ScIr₃B₄ (space group P6₃/m), neutral Sc-site vacancy, μ_Sc at the Sc-rich limit
functional: r²SCAN
formation energy E_f: 4.10 eV

Ga₃AlN₄ (space group Pm), N-site vacancy, crystallographic site 1a located at 0.88, 0, 0.67
functional: r²SCAN with HSE06 band edges
remark: further charges may be stable
full width at half maximum of the emission band at 300 K for hole capture at charge 0: 0.50 eV

rhombohedral LaAlO₃ (space group R3̄c), N on the O site neighboring an Al-site vacancy
functional: PBE0
remark: the host may rearrange around v_Al(-1)
binding energy (N_O³⁺ + V_Al⁻ → (N_O–V_Al)²⁺, energy released on pairing): 5.89 eV

Pu₅Si₃ (space group I4/mcm), neutral Si-site vacancy, under Si-rich growth conditions, 4a site at x = 0, y = 0, z = 0.25
functional: r²SCAN
remark: Another defect let the crystal relax to a form that is 8 meV per atom lower, so the crystal may be unstable, though in a metal so small a gain may come from the sampling of k-points
formation energy before relaxation: 1.93 eV
ΔM_tot: 2.2 μB

Ba₅Al₅Sn (0001) (space group P6̄m2), outermost layer BaSn, subsurface Ba and, on the other side, outermost layer Ba, subsurface BaAl
functional: r²SCAN
mean specific surface energy: 0.50 J/m²
isotropic part of the mean tensile surface stress: 0.4 N/m

AlN, Be on the Al site neighboring Si on the Al site
functional: PBE0
charge-state transition level (0/+) referenced to the VBM: 0.84 eV

ZrS3 (space group P21/m), As on S's site, site 2e at 0.03 0.25 0.83
functional: r²SCAN+rVV10 with HSE06 band edges
charge-state transition level (−/0) referenced to the VBM: 1.32 eV
charge-state transition level (−/0) under the CBM: 0.66 eV

IrIn₃ (001) (space group P4₂/mnm), outermost layer In, subsurface IrIn
functional: r²SCAN
surface formation energy: 0.90 J/m²

MgNi₂O₄ (space group I4₁/amd)
functional: r²SCAN
nickel site moment: 0.85 μB
oxygen site moment: 0.05 μB

Ga₂SbAs (101) (space group I4̄2d), outermost layer half a plane of Sb, subsurface Ga, from the bulk band edges
functional: HSE06
ionization potential: 4.67 eV

BaSn₀.₇₅Mo₀.₂₅O₃ (space group Pm3̄m), random substitutional alloy
functional: r²SCAN+U
mixing energy per atom (ΔE_mix): 5.1 meV/atom
interaction parameter Ω: 0.136 eV per shared site
total spin moment per atom: 0.00 μB/atom
ρ_calc: 7.07 g cm⁻³
relative excess volume V^E/V_Vegard: 0.3 %

SrMg₂Pd (010) (space group Cmcm), outermost layer Sr, subsurface 2 Mg
functional: r²SCAN
work function φ: 2.48 eV

RbZr2(PO4)3 (space group R-3c), interstitial Zr, in the growth that favours it most
functional: r²SCAN with HSE06 band edges
remark: further charges may be stable
defect formation energy E^f for a mid-gap Fermi level: 2.89 eV

Mo₂C (space group P3̄1m), isolated Bi solute atom
functional: r²SCAN
remark: it replaces Mo; with a chemical potential of -0.02 eV for the replaced atom
ΔH_sol (elemental solute reference): 4.98 eV

In₀.₇₅Ga₀.₂₅TaO₄ (space group P2/c), random substitutional alloy
functional: r²SCAN
mean nearest-neighbor Ga–O bond distance: 2.03 Å
mean nearest-neighbor In–O bond distance: 2.16 Å

SrGa₂B₂O₇ (110) (space group Cmcm), outermost layer O, subsurface GaO₂, from the bulk band edges
functional: r²SCAN
ionization potential: 7.05 eV